First-principles data

We ran rev-vdW-DF2//r²SCAN+rVV10 on the reaction CCTBA → Co2(CO)5(C6H10)* + CO* (CCTBA = dicobalt hexacarbonyl tert-butylacetylene) at a full inhibitor layer of butanethiol (bound by BuSH → C4H9S* + ½ H2; 5.6 per nm²) on clean TiN(100) (1.78 nm² supercell) (remark: not checked against measurements; from a constrained structure, not a true saddle; the reference layer relaxed to a lower form) and found that its transition-state energy referenced to the reactants at infinite separation is 6.45 eV and its shift of the transition-state energy by the inhibitor, inhibited less uninhibited surface, each at its best site is 7.85 eV. When the reaction Ru(tmm)(CO)3 → Ru(tmm)(CO)2* + CO* (Ru(tmm)(CO)3 = tricarbonyl(trimethylenemethane)ruthenium) at a full inhibitor layer of imidazole (bound by imidazole → C3H3N2* + ½ H2; 4.4 per nm²) on clean ruthenium (0001) surface (1.57 nm² supercell) is calculated with r²SCAN+rVV10 (remark: not checked against measurements; a spectator ligand has slipped on or left its metal; the inhibitors move aside, over an unknown barrier), the transition-state energy referenced to the reactants at infinite separation is 1.90 eV, the E_a from the adsorbed state is 2.54 eV and the shift of the transition-state energy by the inhibitor, inhibited less uninhibited surface, each at its best site is 5.84 eV. We ran r²SCAN+rVV10 on H2 adsorbed on a full inhibitor layer of C6H6 (bound by C6H6 → C6H5* + ½ H2; 2.7 per nm²) on clean tungsten (110) surface (1.48 nm² supercell) and found that its shortest H–H distance between the molecule and the surface is 2.37 Å and its net charge of the adsorbed molecule by Bader charge analysis is 0.00 e. When the reaction O-H* + LaCp3 → O-La(C5H5)2* + CpH (LaCp3 = tris(cyclopentadienyl)lanthanum) at a full inhibitor layer of (dimethylamino)trimethylsilane (bound by SiMe3(NMe2) + H* → SiC3H9* + C2H7N; 2.8 per nm²), less one molecule per cell, on amorphous SiO2 with 4.1 OH per nm² (1.45 nm² cell, gas at 10 Pa) is calculated with transition-state theory on r²SCAN+rVV10 (remark: not checked against measurements; one patch of a glass that a learned potential made; the slab has a lower form; with estimated vibrations), the log10 of the net turnover frequency in s⁻¹ at 150 °C, neglecting competing reactions is 1.4, the log10 of the net turnover frequency in s⁻¹ at 250 °C, neglecting competing reactions is 0.7 and the log10 of the net turnover frequency in s⁻¹ at 350 °C, neglecting competing reactions is 0.3. We ran rev-vdW-DF2//r²SCAN+rVV10 on the reaction C3H9OSi* + H2O → C3H10OSi + OH* at a full inhibitor layer of (dimethylamino)trimethylsilane (bound by SiMe3(NMe2) + H* → SiC3H9* + C2H7N; 2.8 per nm²) on wurtzite CoO(0001) with 5.7 bridging OH per nm² (a model of native cobalt oxide) (1.40 nm² supercell) (remark: r2SCAN+rVV10 missed its lab check on layers' densities and losses; a higher saddle may lie on the way; includes a rearrangement of the surface; the saddle may be that of another motion; the top comes before the co-reactant splits; this method nearly closes the oxide's gap) and found that its E_a from the adsorbed state is 0.75 eV. We ran transition-state theory on optB88-vdW//r²SCAN+rVV10 on the reaction C2F3O2* + H2O → CF3COOH + OH* at a full inhibitor layer of CF3COOH (bound by CF3COOH + OH* → C2O2F3* + H2O; 4.2 per nm²) on OH-terminated amorphous HfO2 (6.7 OH nm⁻²) (lateral cell area 1.19 nm², under 10 Pa of gas) (remark: r2SCAN+rVV10 missed its lab check on layers' densities and losses; a higher saddle may lie on the way; one patch of a glass that a learned potential made) and found that its Arrhenius activation energy of the surface reaction starting from the adsorbed state at 250 °C is 1.53 eV, its log10 of the rate constant from the adsorbed state in s⁻¹ at 250 °C is -2.1, its log10(k_rev/s⁻¹) at 250 °C is 11.6 and its log10 of the reaction probability per surface collision at 250 °C is -8.4. We ran ωB97M-V//r²SCAN+rVV10 on the reaction Si-H* + Hf(NEtMe)4 → Si-Hf(NEtMe)3* + HNEtMe (Hf(NEtMe)4 = tetrakis(ethylmethylamido)hafnium) on 4H-SiC(0001), with one H on each top Si atom (1.56 nm² cell) (remark: r2SCAN+rVV10 missed its lab check on barriers; a lower path may exist; on the hexagonally stacked one of this polytype's two terraces; the saddle may be that of another motion) and found that its E_a from the adsorbed state is 1.54 eV and its transition-state energy referenced to the reactants at infinite separation is 0.73 eV. When MoCl5 adsorbed on a full inhibitor layer of CF3C2H4SH (bound by CF3C2H4SH → C3H4SF3* + ½ H2; 5.9 per nm²) on clean molybdenum (110) surface (1.54 nm² supercell) is calculated with r²SCAN+rVV10, the d_min(Cl_molecule–F_inhibitor) is 3.17 Å, the height of the precursor Mo atom above the topmost heavy atom of the undisturbed layer is 3.0 Å and the net charge of the adsorbed molecule by Bader charge analysis is -0.21 e. We ran transition-state theory on optB88-vdW//r²SCAN+rVV10 on the reaction O-[C4H12NSi]* + Ru(EtCp)2 → O-Ru(EtCp)* + [C4H12NSi]EtCp (Ru(EtCp)2 = bis(ethylcyclopentadienyl)ruthenium) at a full inhibitor layer of bis(dimethylamino)dimethylsilane (bound by SiMe2(NMe2)2 + H* → SiC4H12N* + C2H7N; 1.9 per nm²) on non-crystalline RuO2 skin on Ru(0001) carrying 3.8 OH groups per nm² (native oxide of ruthenium, modelled) (lateral cell area 1.57 nm², under 10 Pa of gas) (remark: not checked against measurements; from a constrained structure, not a true saddle; its electronic state is in doubt; one patch of a glass that a learned potential made; the final products' energy is unknown; with estimated vibrations) and found that its log10 of the net turnover frequency in s⁻¹ at 150 °C, neglecting competing reactions is -52.7, its log10 of the net turnover frequency in s⁻¹ at 250 °C, neglecting competing reactions is -42.8 and its log10 of the net turnover frequency in s⁻¹ at 350 °C, neglecting competing reactions is -36.1. When the reaction Hf(NMe2)4 → C8H23HfN4* + H* (by C-H scission; Hf(NMe2)4 = tetrakis(dimethylamido)hafnium) at a full inhibitor layer of butylphosphonic acid (bound by BuPO3H2 → PC4H10O3* + ½ H2; 4.8 per nm²), less one molecule per cell, on clean platinum (111) surface (lateral cell area 1.67 nm², under 10 Pa of gas) is calculated with transition-state theory on r²SCAN+rVV10 (remark: not checked against measurements; the reference layer relaxed to a lower form; with estimated vibrations), the log10 of the pre-exponential factor for the reaction from the adsorbed state in s⁻¹ at 250 °C is 13.1 and the log10 of the rate constant from the adsorbed state in s⁻¹ at 250 °C is -4.7. We ran transition-state theory on ωB97M-V//r²SCAN+rVV10 on H2O adsorbed on a full inhibitor layer of acetylacetone (enol) (bound by Hacac + OH* → C5H7O2* + H2O; 3.6 per nm²) on OH-terminated amorphous Al2O3 (7.2 OH nm⁻²) (lateral cell area 1.11 nm², under 10 Pa of gas) (remark: r2SCAN+rVV10 missed its lab check on layers' densities and losses; one patch of a glass that a learned potential made; the slab has a lower form) and found that its log10 of the equilibrium site occupancy (fraction of sites) by the intact molecule at 250 °C, neglecting reactions is -4.5. We ran transition-state theory on rev-vdW-DF2//r²SCAN+rVV10 on the reaction O-H* + Hf(NMe2)4 → O-Hf(NMe2)3* + HNMe2 (Hf(NMe2)4 = tetrakis(dimethylamido)hafnium) at a full inhibitor layer of (dimethylamino)trimethylsilane (bound by SiMe3(NMe2) + H* → SiC3H9* + C2H7N; 3.3 per nm²), less one molecule per cell, on Si0.5Ge0.5(100), with OH on each dimer's Si and H on its Ge, on alternate sides of the row (1.22 nm² cell, gas at 10 Pa) (remark: not checked against measurements; from a constrained structure, not a true saddle; one random arrangement of the alloy; with estimated vibrations) and found that its Arrhenius activation energy of the surface reaction starting from the adsorbed state at 250 °C is 0.26 eV, its log10 of the rate constant from the adsorbed state in s⁻¹ at 250 °C is 6.2, its log10(k_rev/s⁻¹) at 250 °C is 7.2 and its log10 of the reaction probability per surface collision at 250 °C is -7.8.